Calculated properties

CrMnP2S6 (C2), +1.5% biaxial strain parallel to (001)
functional: DFT-r2SCAN
remark: doubtful
density of states within about 0.2 eV of the Fermi level: 0.321 states/eV per atom
spin polarisation near the Fermi level: 50.63 %

ordered Mg0.5Cd0.25Zn0.25O (Pm), +0.8% biaxial strain parallel to (001)
functional: MACE-MPA-0 (machine-learned potential)
volume: 13.4 Å³ per atom